First-principles data

* K4Li2AlGaP4 (space group I222, no. 23): PBEsol bulk modulus B 30 GPa